With EAM (force field), we obtain for a (010)-oriented orthorhombic TaWMo surface (Amm2) (t_film = 4.5 Å) a specific surface energy of 2.23 J/m².